crystal & case & method & Hirshfeld charge on the In atom [e] & Hirshfeld spin population on the In atom \\
\hline
gaseous In(NMe3)⁻ & triplet, in loosely held pieces, anion of: (trimethylamine)indium & ωB97X-D3(BJ) & -0.89 & 1.86 \\